Simulation summary

SrLaCuO$_{4}$ (space group I4mm); DFT (PBE); largest atomic moment 0.46 μB; magnetisation 0.00 T; size of the spin polarisation at Fermi level 0.0 %; lead of parallel spins over the best other order -27 meV per magnetic atom
LiMn$_{5}$O$_{6}$ (space group C222); r2SCAN+U; largest atomic moment 3.98 μB; magnetisation 0.32 T; lead of parallel spins over the best other order -107 meV per magnetic atom
Np4Se7S3 (space group Pm); r2SCAN meta-GGA (remark: the magnetic order is undecided); largest atomic moment 3.55 μB; magnetisation 0.52 T; size of the spin polarisation at Fermi level 83 %; lead of parallel spins over the best other order 4 meV per magnetic atom
GdGaWO$_{6}$ (space group P$\bar{1}$); r2SCAN meta-GGA; largest atomic moment 6.86 μB; magnetisation 0.00 T; lead of parallel spins over the best other order -1.3 meV per magnetic atom
Fe$_{6}$ZnInH$_{2}$ (space group P$\bar{6}$m2); r2SCAN meta-GGA; largest atomic moment 2.48 μB; magnetisation 1.66 T; size of the spin polarisation at Fermi level 34 %; lead of parallel spins over the best other order 51 meV per magnetic atom
T′-La2CuO4 (space group I4/mmm); HSE06 hybrid DFT; largest atomic moment 0.65 μB; magnetisation 0.00 T; vs observed: La2CuO4 (Cmce): ordered moment = 0.5 μB (for Cu, approximate value)
NaCuMnO$_{4}$ (space group Pm); r2SCAN+U (remark: the magnetic order is undecided); largest atomic moment 2.69 μB; magnetisation 0.15 T; lead of parallel spins over the best other order -67.3 meV per magnetic atom
KCmPd$_{6}$ (space group Fm$\bar{3}$m); r2SCAN meta-GGA (remark: the magnetic order is undecided); largest atomic moment 6.75 μB; magnetisation 0.00 T; size of the spin polarisation at Fermi level 0.0 %; lead of parallel spins over the best other order -2 meV per magnetic atom
Zn$_{2}$NiAl$_{3}$O$_{8}$ (space group R3m); r2SCAN+U; largest atomic moment 1.77 μB; magnetisation 0.26 T; size of the spin polarisation at Fermi level 99 %; lead of parallel spins over the best other order 31 meV per magnetic atom
K$_{2}$MnBr$_{6}$ (space group Fm$\bar{3}$m); r2SCAN+rVV10; largest atomic moment 3.15 μB; magnetisation 0.00 T; lead of parallel spins over the best other order -6.8 meV per magnetic atom
Na$_{2}$Mn$_{3}$Cl$_{8}$ (space group C2/m); r2SCAN meta-GGA; largest atomic moment 4.44 μB; magnetisation 0.00 T; lead of parallel spins over the best other order -35 meV per magnetic atom
KCuAlF$_{6}$ (space group P4mm); r2SCAN meta-GGA; largest atomic moment 0.73 μB; magnetisation 0.00 T; lead of parallel spins over the best other order -56 meV per magnetic atom
Li3MnSnP3 (space group Pmmn); r2SCAN meta-GGA; largest atomic moment 3.80 μB; magnetisation 0.00 T; lead of parallel spins over the best other order -554.7 meV per magnetic atom
Ba$_{2}$RuO$_{3}$(BO$_{3}$) (space group P4bm); r2SCAN meta-GGA; largest atomic moment 1.24 μB; magnetisation 0.00 T; lead of parallel spins over the best other order -116 meV per magnetic atom
MnCrBr6 (space group Fdd2); r2SCAN+U; largest atomic moment 4.08 μB; magnetisation 0.36 T; lead of parallel spins over the best other order 4 meV per magnetic atom
CdCr$_{2}$Se$_{3}$S (space group Imm2); r2SCAN meta-GGA; largest atomic moment 2.88 μB; magnetisation 0.46 T
Li5Sn (space group Cmcm); r2SCAN meta-GGA; largest atomic moment 0.11 μB; magnetisation 0.10 T; size of the spin polarisation at Fermi level 18 %; lead of parallel spins over the best other order 14 meV per magnetic atom
Y2MnFeO6 (space group P21/c); r2SCAN+U; largest atomic moment 3.94 μB; magnetisation 0.00 T; lead of parallel spins over the best other order -73.2 meV per magnetic atom
BaCuFeSe3 (space group C2221); r2SCAN meta-GGA; largest atomic moment 3.37 μB; magnetisation 0.00 T; lead of parallel spins over the best other order -240 meV per magnetic atom
Sr$_{3}$EuS$_{4}$ (space group Pm$\bar{3}$m); DFT (PBE); largest atomic moment 6.78 μB; magnetisation 0.37 T; size of the spin polarisation at Fermi level 93 %; lead of parallel spins over the best other order 5 meV per magnetic atom
thallium cobalt trichloride (space group P6$_{3}$/mmc); r2SCAN+rVV10; largest atomic moment 2.57 μB; magnetisation 0.00 T
Mn2Ni3Si (space group P63/mmc); r2SCAN meta-GGA; largest atomic moment 3.88 μB; magnetisation 0.00 T; size of the spin polarisation at Fermi level 0.0 %; lead of parallel spins over the best other order -24 meV per magnetic atom
UPt$_{2}$Sn (space group P6$_{3}$/mmc); DFT (PBE); largest atomic moment 1.90 μB; magnetisation 0.00 T; size of the spin polarisation at Fermi level 0.0 %; lead of parallel spins over the best other order -49 meV per magnetic atom
MgRuVO$_{6}$ (space group P$\bar{4}$2$_{1}$m); r2SCAN meta-GGA; largest atomic moment 1.37 μB; magnetisation 0.00 T; lead of parallel spins over the best other order -273 meV per magnetic atom
Mn$_{3}$CP (space group Cmcm); r2SCAN meta-GGA; largest atomic moment 2.58 μB; magnetisation 0.00 T; size of the spin polarisation at Fermi level 0.0 %; lead of parallel spins over the best other order -18 meV per magnetic atom
Au$_{2}$TcI$_{6}$ (space group R$\bar{3}$); r2SCAN+rVV10; largest atomic moment 2.15 μB; magnetisation 0.00 T; lead of parallel spins over the best other order -28 meV per magnetic atom
Sr$_{5}$CdPb$_{3}$ (space group P6$_{3}$/mcm); r2SCAN meta-GGA; largest atomic moment 0.10 μB; magnetisation 0.03 T; size of the spin polarisation at Fermi level 6 %; lead of parallel spins over the best other order 2 meV per magnetic atom
NaGdTiGeO6 (space group P21); r2SCAN+U; largest atomic moment 6.87 μB; magnetisation 0.00 T; lead of parallel spins over the best other order -1 meV per magnetic atom
FeAlRh$_{2}$O$_{6}$ (space group P$\bar{6}$m2); r2SCAN+U; largest atomic moment 3.66 μB; magnetisation 0.00 T; lead of parallel spins over the best other order -296 meV per magnetic atom
Ba$_{12}$Cr$_{9}$Sb$_{3}$O$_{34}$ (space group R3); r2SCAN+U (remark: the magnetic order is undecided); largest atomic moment 2.38 μB; magnetisation 0.04 T; lead of parallel spins over the best other order -81 meV per magnetic atom
MnPd2F6 (space group Aea2); r2SCAN+U; largest atomic moment 4.24 μB; magnetisation 0.00 T; lead of parallel spins over the best other order -71.1 meV per magnetic atom
TlBiFeO$_{3}$Br (space group P4/nmm); r2SCAN+U+rVV10; largest atomic moment 3.64 μB; magnetisation 0.00 T; lead of parallel spins over the best other order -96 meV per magnetic atom